First-principles data

We ran DFT-r2SCAN on Ag4 Cu5 O10 (space group P-1, triclinic) and found that its cell volume per atom is 12.3 Å³/atom.
When NiSbO(PO4) (space group P-1) is calculated with r2SCAN+U+rVV10, the cell volume per atom is 12.0 Å³/atom.
When Au1 Co3 O6 (space group C2/m, monoclinic) is calculated with DFT-HSE06, the cell volume per atom is 10.5 Å³/atom.
We ran r2SCAN+rVV10 on P5 Si1 Ti2 V1 (space group P2₁/c, monoclinic) and found that its cell volume per atom is 13.7 Å³/atom.